Computed values

| Crystal | Space group | Theory | Lowest zone-centre optical mode frequency [cm-1] | ω_max(Γ) without LO-TO splitting [cm-1] |
|---|---|---|---|---|
| La31Cr | Pm-3m | DFT (PBEsol) | 4 | 104 |